Ta5Ti5Si6 (Amm2), neutral Ti antisite on the Ta site (next to 5 Si, 6 Ta and 4 Ti), 32-atom supercell, elemental reference states / PET-MAD-S 1.6 (machine-learned potential) / ΔE_f: -0.3 eV
AuIrLa3 (Cmcm) / HSE (remark: doubtful: it includes the strain energy of another functional's geometry) / formation enthalpy: -0.7 eV per atom
Mg2RuH6 (Fm-3m), (111) surface, 15.2 Å film / SCAN (remark: doubtful: it includes the strain energy of another functional's geometry) / surface formation energy: 0.5 J/m2
IrGe2 (Fm-3m), Sb substituting for Ge, 1 in 16 / r2SCAN+SOC / DOS within ~0.4 eV of E_F: 0.386 states/eV per atom
Rh6LaSe8 (R-3), neutral vacant Se site (3-fold site), supercell size: 30 atoms / r2SCAN+SOC / DOS within ~0.4 eV of E_F: 0.490 states/eV per atom
Y2PTe (P63/mmc), Dy atom occupying an Y lattice site, 1 out of 16 / HSE / DOS within ~0.4 eV of E_F: 0.338 states/eV per atom / spin polarization P close to the Fermi level: 0.21 % / total spin magnetic moment of the cell: 5.176 Bohr magnetons / largest atomic spin magnetic moment: 5.045 Bohr magnetons
CrGaSe3 (P21/m), sheet, 2 layers / r2SCAN+rVV10 / directionally averaged hole effective mass (harmonic mean): 0.520 m_e / largest atomic spin magnetic moment: 3.046 Bohr magnetons
MgCa5S6 (C2/m), In atom occupying a Ca lattice site (site 1 of 3), with 5% indium / GGA-PBEsol / calculated widest gap in the density of states around E_F: 1.588 eV / calculated energy separation between the highest filled and lowest empty states: 0.134 eV
TiAg3F7 (R3m), Bi atom occupying a Ti lattice site, 1 out of 4 / r²SCAN / lattice parameter a: 7.299 angstrom / c-axis length: 9.730 angstrom / ⟨d⟩ from the doped site to its 7 NNs: 2.305 angstrom / relative variation of the volume per atom: 2.927 %
Ta2NiSe6 (C2/m), nanosheet, 2L / rVV10 / work function φ: 5.3 eV
Mg5ZnO6 (P-3m1) / HSE / calculated widest gap in the density of states around E_F: 5.377 eV / calculated energy separation between the highest filled and lowest empty states: 5.377 eV
Bi4Ag3MgSr2 (C222), Ca atom occupying a Sr lattice site, 1 out of 6 / GGA-PBEsol / lattice parameter a: 6.750 angstrom / lattice parameter b: 6.765 angstrom / c-axis length: 12.23 angstrom / ⟨d⟩ from the doped site to its 16 NNs: 3.759 angstrom / relative variation of the volume per atom: -0.411 %
In2Mg4N (I41/amd), (110) surface plane, 7.7 Å thick / SCAN+rVV10 (remark: doubtful) / DOS within ~0.2 eV of E_F: 0.397 states/eV per atom
Al3CuAg (P-3m1), (11-20) surface plane, 8.4 Å thick / HSE / work function φ: 4.5 eV
SnPb4Se4Te (R-3m), (11-20) surface plane, 6.5 Å thick / r²SCAN / surface formation energy: 0.5 J/m2
Ni3CoSc4 (P4/mmm), (110) surface plane, 4.4 Å thick / GGA-PBEsol / magnetic moment: 0.0 μ_B/atom